Simulation summary

B3LYP-D4/C-PCM run on intermediate in the aqueous cleavage of the Si-H bond of Si(OSiH3)(SiH3)2-H (a cluster model of silicon's native oxide) by F⁻, 3 further explicit waters, etchant at 1 mol/L, associative path; at this point: adduct finished: Si–H distance to the leaving group = 1.481 Å, Si–F distance to the incoming group = 2.360 Å, ∠(new bond, bond to LG) = 79 degrees
r²SCAN+rVV10 run on polar orthorhombic (Pca21) Hf0.25Zr0.75O2 with Ba on 6.25% of the cation sites and compensating vacancies on 3.12% of the O sites, stress-free, one quasi-random Zr23Hf7Ba2O62 cell finished: Born effective charge Z* of Ba (average) = 2.85 e, Born effective charge Z* of Zr (average) = 5.30 e, Born effective charge Z* of Hf (average) = 5.25 e, Born effective charge Z* of O (average) = -2.65 e
PBEsol run on wurtzite beryllium oxide finished: Be self-force constant along the softest principal axis = 16.0 eV/Å², on-site IFC of Be (intermediate axis) = 17.0 eV/Å², on-site spring constant k_max of beryllium in the direction of greatest stiffness = 17.0 eV/Å²
B2GP-PLYP-D3(BJ)//ωB97X-D3(BJ) run on gaseous O3, name: ozone (remark: not checked against measurements; DFT may falsely share the charge between the ion's pieces) finished: adiabatic ionization energy (the cation is much stretched) = 11.94 eV
LAK ΔSCF on r²SCAN geometries run on a-InGaZnO4 (cooling rate 3 K/ps), In atom (neighbours O at 2.12, 2.12, 2.19 and 2.20 Å; H at 1.81 Å; nearest metal Zn at 3.21 Å; 1.81 Å from the defect) at an O vacancy holding two H (charge 0; as two H on metals; the missing O was bonded to 3 Ga; nearest metals Ga at 1.6 Å, Ga at 2.1 Å, Ga at 2.8 Å, Ga at 2.9 Å and Zn at 3.3 Å) (remark: not checked against measurements; a learned potential made the glass; includes a lasting rearrangement of the glass) finished: In 3d binding energy relative to the average for indium in the defect-free film = -0.19 eV
PBEsol ΔSCF on HSE06 geometries run on nitrided SiO2 on Si(110), Si atom (bonded to 1 H at 1.47 Å and 3 O at 1.61 to 1.62 Å; 6.1 Å into the amorphous SiO2 from the interface) in a stack (remark: atoms' shifts narrowly missed their lab check; one small model of the interface; the frozen core made Si's shifts 12% too large in test molecules; includes this model's interface dipole) finished: ΔEB(Si 2p) referenced to the average line position inside the silicon = 2.99 eV, Si 2p binding energy shift without final-state screening, measured from the average line inside the silicon = 0.69 eV, Si 2p binding-energy shift due to final-state effects (reference: average line inside the silicon) = 2.30 eV
ωB97M-V//ωB97X-D3(BJ) run on the gas-phase dissociation MoO2Cl⁻ → MoO2⁻ + Cl (remark: not checked against measurements; a ground state's spin is unsure) finished: 0 K dissociation energy = 5.01 eV
optB86b-vdW on r²SCAN geometries run on MoP (molybdenum phosphide) (No. 187), cobalt diffusion via vacancies, on the Mo sublattice, in a pair with one Mo vacancy (remark: not checked against measurements) finished: binding energy of the solute–vacancy pair (positive values mean binding) = 0.10 eV
PBE0-D3(BJ) on r²SCAN+rVV10 geometries run on vitreous Ta2O5, reaction Ta-O + HF → Ta-F + H-O of one molecule with one Ta-O bond, scission of a representative 2.07 Å bond, with 6 O around the attacked tantalum and 3 Ta around the leaving oxygen, whose other bonds lie 106° and 106° from it (remark: a learned potential made the glass; the attacked bond doesn't fully break) finished: calculated Γ-point electronic gap of the cell in the reaction's final state = 5.41 eV
r²SCAN-D4//PBE0-D3(BJ) run on gaseous [WBr5]2 (remark: a ground state's spin is unsure) finished: EBS(MS = 0) − E(S = 1) = 1.3 kJ/mol
B2GP-PLYP-D3(BJ)//ωB97X-D3(BJ) run on gas-phase electron–CH2ClI collision process yielding the CH2Cl⁺ fragment ion, a neutral I atom and 2 free electrons (remark: this method's mean absolute error is over its lab check's limit) finished: thermochemical threshold Eth(0 K) = 10.75 eV
r²SCAN with HSE06 band edges run on t-hafnium oxide, magnesium at the hafnium position finished: ZPL position for electron capture by a center of charge +2 = 5.40 eV, relaxation energy E_rel (electron capture, initial charge +2) = 4.04 eV, mean energy of the phonons coupled to electron capture by a center of charge +2 = 54 meV, classical nonradiative multiphonon (NMP) barrier for electron capture in charge state +2 = 0.11 eV, PL FWHM (300 K, electron capture, initial charge +2) = 1.25 eV
B2GP-PLYP-D3(BJ)//ωB97X-D3(BJ) run on gas-phase electron-impact dissociative ionization SnH2(CO) + e⁻ → SnH2⁺ (weakly bound complex) + CO + 2e⁻ (remark: not checked against measurements) finished: thermochemical threshold Eth(0 K) = 8.07 eV
scalar-relativistic PBE0 run on Li–Ir pair (neutral atoms, isolated), most stable electronic state found, E = 0 for the dissociated atoms (remark: not checked against measurements; lacks spin-orbit coupling, which matters here) finished: energy relative to the separated atoms at R = 1.3 Å = 6.075 eV, energy relative to the separated atoms at R = 1.4 Å = 3.477 eV, energy relative to the separated atoms at R = 1.5 Å = 1.780 eV, energy relative to the separated atoms at R = 1.6 Å = 0.588 eV, energy relative to the separated atoms at R = 1.8 Å = -1.087 eV, energy relative to the separated atoms at R = 2 Å = -1.965 eV
ωB97M-V//ωB97X-D3(BJ) run on gas-phase dissociation Si(OMe)3(StBu) → Si(OMe)3 + StBu (remark: not checked against measurements) finished: ΔE_diss(0 K) = 4.16 eV
r2SCAN run on W at the Σ13 (31-40)[0001] STGB in hcp Ru, 1 solute atom per 0.83 nm² (remark: this method missed its lab check) finished: ΔE_seg for the most stable segregation site, bulk Ru substitutional reference (negative = attractive) = -0.34 eV
ωB97M(2)//PBE0-D3(BJ) run on gas-phase reaction BiMe2(OSiMe3) → BiMe2 + OSiMe3 (remark: not checked against measurements) finished: enthalpy of bond dissociation at 298 K = 330.8 kJ/mol
r²SCAN+rVV10 run on P21/c ZrO2 co-doped with 6.25% Gd and 3.12% Ti on the cation sublattice, charge-compensated by vacancies on 1.56% of O sites, σ = 0, single SQS configuration, Zr29Gd2TiO63 finished: effective coordination of O atoms = 3.4, average bond length lav of O = 2.140 Å
PBEsol on rescaled r²SCAN geometries run on Nb (niobium) (No. 229), free-standing [100] nanowire (d = 1.52 nm), 33 atoms per period (remark: not checked against measurements) finished: energy per atom relative to the bulk crystal at 0 K = 0.737 eV/atom, excess energy per unit nominal surface area at 0 K = 2.51 J/m²
PBE0-D3(BJ)//ωB97X-D3(BJ) run on the gas-phase dissociative ionization e⁻ + Ge(OAc)2 → Ge(OAc)⁺ + OAc + 2 e⁻ (remark: not checked against measurements) finished: thermochemical threshold Eth(0 K) = 10.76 eV
r²SCAN+rVV10 run on monoclinic (P21/c) HfO2 with N on 1.56% of the anion sites and F on 1.56% of the anion sites, no external stress, supercell composition Hf32O62NF finished: mean net Bader charge of Hf = 2.72 e, mean net Bader charge of O = -1.36 e, mean net Bader charge of N = -1.74 e, mean net Bader charge of F = -0.81 e
rev-vdW-DF2 run on the reaction CH3C(CH)O* → CH3CCH* + O* on Mo(110) (remark: this method missed its lab check) finished: activation energy from the adsorbed reactant = 0.11 eV
r2SCAN run on amorphous In-Ga-Zn-O (In:Ga:Zn = 1:1:2), Zn atom (bonded to 4 O; 3.83 Å from the defect) at an O vacancy holding one H (charge -1; as H on metal; the missing O was bonded to 2 In and 2 Zn; nearest metals Zn at 1.6 Å, In at 1.9 Å, Zn at 2.3 Å, In at 2.8 Å and Zn at 3.5 Å) (remark: such values missed their lab check; a learned potential made the glass; metals trap two of the electrons, and in HSE06 such forms are almost never as stable as charge +1) finished: C_Q (e²qQ/h) of ⁶⁷Zn = -13.0 MHz, EFG tensor asymmetry = 0.89
optB88-vdW//rev-vdW-DF2 run on SiH2Cl on Si-terminated C54 TiSi2(111) with 10.3 preadsorbed Cl atoms per nm², in-plane cell area 1.36 nm² (remark: the same calculation in rev-vdW-DF2 missed its lab check on clean surfaces; the surface itself rearranges; an adsorbed state may be short-lived; the layer has a lower arrangement that the search missed; may include a further rebuilding of the surface) finished: formation energy relative to SiH4(g), HCl(g) and H2(g) = -1.15 eV, change in adsorption energy relative to the clean surface (positive = weaker binding) = 0.20 eV